| Compound | Symmetry | Case | Functional | Result |
|---|---|---|---|---|
| lead cadmium tin sulfide Pb2CdSnS4 | R-3m | - | GW (G0W0@r2SCAN) | computed band gap 0.8 eV |
| lead magnesium sulfide Pb3MgS4 | P4/mmm | (001) plane strained biaxially by +2% | HSE06 | mean electron effective mass 0.18 m_e |